DFT results

NaCl-type AlN with 12.5% B and 12.5% Y substitution on the cation sublattice, stress-free, one quasi-random Al36B6Y6N48 cell by PBEsol (remark: the same calculation in r2SCAN+rVV10 missed its lab check) => energy relative to the wurtzite phase 234.1 meV per formula unit
α-quartz SiO2 [P3221], As on Si's site next to C on O's site, charge 0, spin 1/2, about C1 symmetry, nucleus: Si with 3 O at 1.60 to 1.63 Å and 1 C at 1.85 Å, 1.85 Å from the atom with the most spin by HSE06 (remark: the isotropic part lacks core polarization) => ²⁹Si isotropic hyperfine coupling constant 48.1 MHz, ²⁹Si anisotropic hyperfine parameter b (with A∥ = a + 2b) -2.07 MHz
aqueous complexation reaction [Ni(H2O)6]2+ + C2H3N3 = [Ni(C2H3N3)(H2O)5]2+ + H2O, ligand, in any protonation state: 1,2,4-triazole by ωB97M-V/SMD//B3LYP-D4 with 12 explicit outer waters (remark: this method missed its lab check; the method's mean absolute error on like measurements is 1.8 log units) => log₁₀ K_bind (25 °C) 4.0, ΔrG⦵(25 °C) -22.8 kJ mol⁻¹
solid Ir2(cod)2(OEt)2, molecular crystal, space group P2/c, 2 formula units per primitive cell by rev-vdW-DF2 => minimum intermolecular Ir–C distance 3.82 Å
dissociation of MoO2(NH3)Cl* into MoO2Cl* and NH3* on Mo/N-terminated β-Mo2N(001) by RPBE//rev-vdW-DF2 (remark: DFT didn't follow the whole path) => Ea from the adsorbed reactant 0.25 eV
(40-45) twin GB in TaN (WC prototype) by r2SCAN (remark: a lower structure may exist) => minimum N–N separation 2.60 Å, shortest N–Ta interatomic distance 2.03 Å, minimum Ta–Ta separation 2.70 Å
gas-phase ligand-exchange reaction SiH2I2 + Zn(C2H5)2 → SiHI2CH2CH3 + ZnH(C2H5) by ωB97X-D3(BJ) => 298 K reaction entropy at 1 bar -10.7 J/(mol K), ZPE contribution to the enthalpy of reaction -0.9 kJ mol⁻¹
the reaction Rh(acac)(cod)* → Rh(cod)* + acac* on Rh(111) precovered with 1.3 acac per nm², 1.57 nm² cell, acac: acetylacetonate, cod: 1,5-cyclooctadiene by harmonic transition-state theory on RPBE//rev-vdW-DF2 (remark: may be too fast, as any rise to the separated fragments isn't counted; the reactant is unbound in this method, so this means little) => log10 kf(200 °C) in s⁻¹ 12.4, log10 kf(300 °C) in s⁻¹ 12.7, log10 kf(400 °C) in s⁻¹ 12.8
gas-phase dissociative ionization e⁻ + Si(CH2SiMe3)F3 → Si(CH2SiMe3)F2 + F⁺ + 2 e⁻ by B2GP-PLYP-D3(BJ)//ωB97X-D3(BJ) (remark: not checked against measurements) => thermodynamic threshold (T = 0 K) 24.34 eV
AlH(CH3)2···HCOOH precursor complex on the gas-phase protolysis pathway to AlH(HCOO)(CH3) + CH4, singlet by ωB97X-D3(BJ) => H–C distance (bond formed in the reaction) 1.95 Å, Mayer bond order of the H–C bond formed in the reaction 0.13
a-InGaZnO4 at a low density of 5.24 g/cm³, Ga atom (bonded to 5 O; to 4 O without the defect; 2.56 Å from the defect) at an O vacancy (charge 0; the missing O was bonded to 2 Ga and 1 Zn; nearest metals Zn at 1.5 Å, Ga at 1.5 Å, Ga at 2.6 Å, In at 3.3 Å and In at 3.8 Å) by r2SCAN (remark: such values missed their lab check; a learned potential made the glass; includes a lasting rearrangement of the glass) => nuclear quadrupole coupling constant C_Q of ⁷¹Ga 18.6 MHz, EFG tensor asymmetry 0.25
substitutional Sb on the W site in amorphous WN, mean over sites by PBEsol on r2SCAN geometries (remark: not checked against measurements; a learned potential made the glass) => E_sub (vs. bulk Sb and bulk W) 2.78 eV
adlayer of dmbd on Al-terminated RuAl(100), 1.07 nm² cell, dmbd: 2,3-dimethylbutadiene by optB88-vdW//rev-vdW-DF2 (remark: not checked against measurements) => E_ads per adsorbate at 0.9 nm⁻² (average, negative = bound) -2.09 eV, E_ads per adsorbate at 1.9 nm⁻² (average, negative = bound) -1.91 eV, E_ads per adsorbate at 2.8 nm⁻² (average, negative = bound) -1.71 eV
SiFCH3* → CH3* + SiF* on Si-terminated Mo3Si(110) by rev-vdW-DF2 (remark: not checked against measurements) => reaction energy at infinite separation of the adsorbed species 0.15 eV
H_i defect in amorphous In-Zn oxide, cation ratio In:Zn = 1:5, charge +1, as a hydroxyl whose O is bonded to Zn at 1.94 Å, Zn at 2.03 Å, Zn at 2.26 Å, with the next O 1.76 Å from H by r2SCAN (remark: a learned potential made the glass; this method's wavenumbers just missed their lab check) => harmonic O-H stretching frequency 3345 1/cm, O-H bond length 0.983 Å, net Bader charge of H 0.60 e
H2O/m-ZrO2(-111) (clean surface), coverage 0.75 per nm², intact by r2SCAN+rVV10 (remark: at best metastable, as a reacted form is lower in r2SCAN+rVV10) => adsorbate binding energy Eb (more negative = stronger binding) -1.34 eV